Simulation summary

Task: estimate the CCSD(T)//ωB97X-D3(BJ) result for gaseous SiHF (name: fluorosilylene) (remark: not checked against measurements).
Answer: vertical electron affinity 0.59 eV and anion vertical detachment energy 0.76 eV

Task: estimate the optB88-vdW//r²SCAN+rVV10 result for the reaction Ru(tmm)(CO)3 → Ru(tmm)(CO)2* + CO (Ru(tmm)(CO)3 = tricarbonyl(trimethylenemethane)ruthenium) at a full inhibitor layer of aniline (bound by aniline + OH* → C6H6N* + H2O; 4.5 per nm²), less one molecule per cell, on amorphous Al2O3 with 7.2 OH/nm² (1.11 nm² of surface per supercell) (remark: not checked against measurements; from a constrained structure, not a true saddle; one patch of a glass that a learned potential made; the slab has a lower form).
Answer: transition-state energy (relative to the separated reactants) 2.76 eV, activation barrier (from the adsorbed state) 3.44 eV and shift of the transition-state energy by the inhibitor (inhibited less uninhibited surface, each at its best site) 2.20 eV

Task: estimate the ωB97X-D3(BJ) result for gaseous Ga(allyl)3⁺ (doublet, cation of: tris(allyl)gallium).
Answer: shortest Ga-C distance (center to ligand) 1.955 Å, longest Ga-C distance (center to ligand) 3.933 Å, smallest allyl-Ga-allyl angle 71 degrees and largest allyl-Ga-allyl angle 118 degrees

Task: estimate the r²SCAN+rVV10 result for the Si_Ge defect in orthorhombic germanium selenide.
Answer: Bader charge of the Si atom (defect charge 0) 1.01 e

Task: estimate the r²SCAN-D4//ωB97X-D3(BJ) result for the gas-phase ion-pair formation e⁻ + HfCl4(PMe3) → HfCl4⁻ + PMe3⁺ + e⁻ (remark: not checked against measurements).
Answer: thermochemical threshold energy at 0 K 7.43 eV

Q: What does HSE06 on r²SCAN geometries give for an O atom (bonded to 3 In and 1 Zn; to 4 In and 1 Zn without the defect; 3.32 Å from the defect) at an O vacancy (charge 0; the missing O was bonded to 4 In; nearest metals In at 1.8 Å, In at 2.0 Å, In at 2.8 Å, In at 2.8 Å and In at 3.7 Å) in In-Zn-O in the amorphous phase (In:Zn at. ratio 5:1) (remark: such values missed their lab check; a learned potential made the glass; the structure isn't a minimum in HSE06; it may ionize in a larger cell; includes a lasting rearrangement of the glass)?
A: The quadrupole coupling C_Q of ¹⁷O is -1.97 MHz.

Task: estimate the r²SCAN+rVV10 result for a Hf atom (in C8H21HfN2; bonded to H and 2 N, and to 2 O of the surface) of the adsorbed product of the step O-Hf(NEt2)3* → O-HfH(NEt2)2* + EtN=CHMe (earlier: Hf(NEt2)4 binds at O-H and loses NEt2 as HNEt2) on α-cristobalite SiO2(101) with 4.9 single silanols per nm² (coverage 0.61 per nm²) (remark: the product may have lower forms).
Answer: bond length Hf-H 1.89 Å, shortest bond length Hf-N 2.01 Å, longest bond length Hf-N 2.02 Å, shortest bond length Hf-O (to the surface) 1.96 Å, longest bond length Hf-O (to the surface) 2.49 Å and height above the adsorbate-free surface's top heavy atom 1.3 Å

Task: estimate the HSE06 (relaxed in HSE06) result for interstitial H in amorphous In-Ga-Zn-O with an In:Ga:Zn atomic ratio of 1:2:1 (structure 1, 171 atoms per cell) (remark: a learned potential made the glass; not checked against measurements; the RPA puts such levels lower in energy).
Answer: transition level below conduction band (+1/-1, between each charge's most stable site, counting only the hydride at -1) -0.60 eV and transition level below conduction band (+1/-1, between each charge's most stable site) -0.51 eV

Task: estimate the r²SCAN ΔSCF on r²SCAN+rVV10 geometries result for a B atom (bonded to 3 F, and to O of the surface) of intact adsorbed BF3 on Ir(111), with a quarter layer of O in fcc hollows (2×2) (coverage 0.98 per nm²) (remark: not checked against measurements; a bond of the surface opens).
Answer: core-level B 1s binding-energy shift (relative to B bonded to 3 F in gaseous BF3, after adding the adsorbate-free surface's work function) -4.80 eV, initial-state part of the B 1s shift (relative to B bonded to 3 F in gaseous BF3, after adding the adsorbate-free surface's work function) -1.29 eV and final-state (screening) part of the B 1s shift (relative to B bonded to 3 F in gaseous BF3, after adding the adsorbate-free surface's work function) -3.51 eV

Q: What does r²SCAN ΔSCF give for an O atom (of a hydroxyl; neighbours In at 2.17 Å (which has 6 O), In at 2.24 Å (6 O), In at 2.28 Å (6 O); H at 0.988 Å; 0.99 Å from the defect) at interstitial H (charge +1; as a hydroxyl; nearest metals In at 2.3 Å, Ga at 2.6 Å, In at 2.6 Å, In at 2.7 Å and Ga at 2.9 Å) in In-Ga-Zn oxide (amorphous, 2:2:1 metal atomic ratio) (remark: a learned potential made the glass; without the cell's charged background, about 0.2 eV higher per unit of positive charge)?
A: The core-level O 1s binding-energy shift (relative to its element's mean in the defect-free film) is 1.21 eV.

Q: What does r²SCAN+rVV10 give for one F atom on free-standing graphene with a six-atom hole (one ring) whose 6 rim atoms each carry one H (at the saddle point for passage through the sheet) (remark: the top is no saddle, but the path's highest minimum)?
A: The net spin moment is 0.00 μB.

Q: What does r²SCAN+rVV10//rev-vdW-DF2 give for the reaction CH2CH* + O* → CH2C* + OH* on Mo(321) (remark: not checked against measurements)?
A: The reaction energy (each species adsorbed separately) is 0.26 eV.

Task: estimate the RPBE//rev-vdW-DF2 result for the reaction TaH2Cp2* → TaH2(Cp)* + (Cp)* on Si-terminated TaSi2(10-12) (remark: the barrier may be far too high, as the path may not begin at the reactant's lowest pose).
Answer: activation barrier from the adsorbed reactant 1.28 eV

Q: What does LAK give for orthorhombic Sn5Rh3Y2 in Cmc2_1 (after r2SCAN structural relaxation, unit cell with a < c < b)?
A: The mean Fermi velocity is 4.95 ×10⁵ m/s.

Q: What does HSE06 give for vacancy-assisted diffusion of substitutional Zr on Ga sites in beta-gallium(III) oxide (path: the lowest for long-range travel along one line, charge -2) (remark: depends on the cell's size; not checked against measurements)?
A: The migration barrier is 2.31 eV.

Task: estimate the PBEsol result for rock-salt AgF in Fm-3m (r2SCAN structure) (remark: it has a gap, or nearly one, in some functional, so may be no metal; the lattice has imaginary phonons at 295 K in one or more functionals).
Answer: mean Fermi velocity 3.26 ×10⁵ m/s

Task: estimate the LDA result for polar orthorhombic (Pca21) ZrO2 with Y on 6.25% of the cation sites and compensating vacancies on 1.56% of the O sites, with the dopants filling adjacent cation planes in turn, normal to the polar phase's b axis (polar–spacer layer exchange pathway, uniform ferroelectric switching in a Zr30Y2O63 supercell at zero stress) (remark: not checked against measurements).
Answer: switching barrier 24.7 meV per formula unit, energy of the reversed state relative to the start, with the dopants left in place 11.1 meV per formula unit and spontaneous polarization (half the charge switched along c) 50.3 μC/cm²

Q: What does detailed balance with unit sticking on rev-vdW-DF2 give for CH3N(CH3)CH2CHNCH3 adsorbed on the Ni/Si-terminated NiSi(111) surface (remark: this method missed its lab check on binding energies)?
A: The log10 of the desorption rate constant in s⁻¹ (200 °C) is -8.3, the log10 of the desorption rate constant in s⁻¹ (300 °C) is -3.4 and the log10 of the desorption rate constant in s⁻¹ (400 °C) is 0.1.

Task: estimate the r²SCAN result for O_i defect in a TiN(001)/a-ZrO2/TiN(001) capacitor stack with an added O areal density of 5.2 nm⁻² (at interface 2, 9.1 Å from the electrode's outer plane, in amorphous ZrO2, 8.6×10¹³ per cm²) (remark: one site in one model; the defect moves or rebonds away from this site; includes a wider rearrangement of the stack; a lone defect's would differ; only one void was searched; not checked against measurements).
Answer: formation energy at the electrode's Fermi level (against O2 molecules) -2.30 eV

Q: What does HSE06 give for the W_Hf-Va_O associate in baddeleyite-type hafnia (lowest formation energy configuration for each q) (remark: not checked against measurements)?
A: The relaxation volume (charge -1, Fermi level at the valence band top) is -0.3 Å³ and the relaxation volume (charge -1, Fermi level at the conduction band bottom) is -0.3 Å³.

Q: What does transition-state theory on optB88-vdW//r²SCAN+rVV10 give for the reaction O-H* + HfCp2Cl2 → O-Hf(C5H5)2Cl* + HCl (HfCp2Cl2 = dichlorobis(cyclopentadienyl)hafnium) on native oxide of tungsten, modeled as amorphous WO3 with 4.1 OH per nm² (10 Pa gas pressure, 1.46 nm² cell) (remark: r2SCAN+rVV10 missed its lab check on sticking probabilities; a lower path may exist; a structure isn't fully relaxed; one patch of a glass that a learned potential made)?
A: The Arrhenius activation energy of the reaction from the adsorbed state (250 °C) is 0.52 eV, the log10 of the rate constant of the reaction from the adsorbed state in s⁻¹ (250 °C) is 6.7, the log10 of the reverse rate constant in s⁻¹ (250 °C) is 7.7 and the log10 of the reaction probability per collision (250 °C) is -0.9.

Q: What does scalar-relativistic MP2 give for an isolated pair of neutral Sc and Re atoms (lowest electronic state found, relative to the separate atoms) (remark: not checked against measurements; lacks spin-orbit coupling, which matters here)?
A: The interaction energy (1 Å apart) is 127.5 eV, the interaction energy (1.1 Å apart) is 76.08 eV and the interaction energy (1.2 Å apart) is 44.57 eV.

Q: What does optB88-vdW//rev-vdW-DF2 give for CN(ads) on CoAl(110), mixed Al–Co termination (slab area 0.91 × 10⁻¹⁴ cm² per cell) (remark: not checked against measurements)?
A: The mean formation energy per adsorbate (1.1 per nm², against CH4(g), NH3(g) and H2(g)) is 1.58 eV, the mean formation energy per adsorbate (2.2 per nm², against CH4(g), NH3(g) and H2(g)) is 1.56 eV, the mean formation energy per adsorbate (3.3 per nm², against CH4(g), NH3(g) and H2(g)) is 1.56 eV, the mean formation energy per adsorbate (4.4 per nm², against CH4(g), NH3(g) and H2(g)) is 1.52 eV, the mean formation energy per adsorbate (5.5 per nm², against CH4(g), NH3(g) and H2(g)) is 1.69 eV and the mean formation energy per adsorbate (6.6 per nm², against CH4(g), NH3(g) and H2(g)) is 1.85 eV.

Task: estimate the LAK on r²SCAN geometries result for a Zn atom (bonded to 4 O; 3.69 Å from the defect) at an O vacancy (charge 0; the missing O was bonded to 2 Ga and 1 Zn; nearest metals Ga at 1.6 Å, Ga at 1.6 Å, Zn at 2.4 Å, Zn at 3.2 Å and Zn at 3.6 Å) in In-Ga-Zn oxide (amorphous, 1:1:2 metal atomic ratio) (remark: such values missed their lab check; a learned potential made the glass; the sign means little, as η is near 1).
Answer: quadrupole coupling C_Q of ⁶⁷Zn -23.9 MHz

Task: estimate the r²SCAN-D4/SMD//B3LYP-D4 with no outer waters result for the aqueous conversion of [Ge(C2H2O3)(OH)2(H2O)] (trigonal bipyramidal, singlet, ligand bound by 1 alcohol O and 1 carboxyl O) to [Ge(C2H3O3)(OH)3(H2O)] (trigonal bipyramidal, singlet, ligand bound by 1 carboxyl O, protonated at alcohol O) (balanced by liquid water; ligand, in any protonation state: glycolate) (remark: not checked against measurements).
Answer: standard Gibbs energy change at 25 °C 20.5 kJ/mol

Task: estimate the r²SCAN result for the N_i defect in cubic niobium in Im-3m (at the global minimum of its migration energy profile) (remark: the same calculation in PBEsol missed its lab check).
Answer: lowest principal value of the elastic dipole (positive if it expands the crystal) 6.2 eV, middle principal value of the elastic dipole (positive if it expands the crystal) 6.2 eV and highest principal value of the elastic dipole (positive if it expands the crystal) 13.3 eV

Q: What does LDA give for perovskite NaTaO3 (stress-free, space group Pnma, pseudocubic axes a ≤ b ≤ c, single domain at 0 K and fixed strain) (remark: the same calculation in r2SCAN+rVV10 missed its lab check; the soft mode is very sensitive to the pseudopotentials)?
A: The permittivity between fields of ±1 MV/cm (along b) is 101, the polarization induced by 1 MV/cm (along b) is 8.84 μC/cm² and the energy density stored at 1 MV/cm (along b) is 4.23 J/cm³.

Task: estimate the r²SCAN result for the Ni_i defect in 4H-silicon carbide in P6_3mc (spin-polarized, total moment 2 μB at charge state +2 and 1 μB at charge state +1, not the lowest-energy structure but a metastable one at charge state +1).
Answer: mass-weighted displacement ΔQ between the charge states (+2/+1) 2.95 amu^½ Å and largest displacement of an atom between the charge states (+2/+1) 0.35 Å

Q: What does PBEsol ΔSCF on r²SCAN+rVV10 geometries give for an S atom (bonded to H and C, and to 2 W of the surface) of intact adsorbed EtSH on clean W(110) (areal coverage of 0.88 per square nanometer) (remark: not checked against measurements; at best metastable, as a reacted form is lower)?
A: The core-level S 2p3/2 binding-energy shift (relative to S bonded to H and C in gaseous EtSH, after adding the adsorbate-free surface's work function) is -0.21 eV.

Task: estimate the r²SCAN result for cubic zirconium carbide in Fm-3m.
Answer: Bader charge of C (on the site beside 6 Zr) -1.98 e and Bader charge of Zr (on the site beside 6 C) 1.98 e

Q: What does HSE06-D3//r²SCAN+rVV10 give for hydroxylated monoclinic ZrO2(-111) (4.5 bridging OH per nm²) with adsorbed CO (undissociated, 0.75 molecules/nm²) (remark: not checked against measurements)?
A: The adsorption energy (negative if bound) is -0.49 eV.

Q: What does r²SCAN+rVV10 on r²SCAN geometries give for an additional sodium atom in the amorphous TeO2 matrix (charge state +1, EF at midgap, averaged over the lowest-energy site of each cell) (remark: not checked against measurements; a learned potential made the glass)?
A: The solution energy (against bulk Na) is -2.49 eV and the solution energy (against a free Na atom) is -3.62 eV.